Calculated properties

With HSE06 ΔSCF on r2SCAN+rVV10 geometries, we obtain for a surface Hf atom (bonded to 6 O, and to F of the adsorbate; 1.0 Å below the adsorbate-free surface's top heavy atom) beside reacted SiF4 (split into F3Si (on Hf and O) and F (on Hf)) on clean monoclinic HfO2(001) surface (coverage 0.95 per nm²) (remark: its lab check passed, but had no case like this; the surface is metastable, as it has a lower form; its calibration, in a metal, may not carry over; other products may be lower; less sure for a transition metal in a compound) a binding energy E_b of the hafnium 4f7/2 level with respect to the vacuum level of the surface without adsorbates (calibrated to one measured line) of 22.09 eV.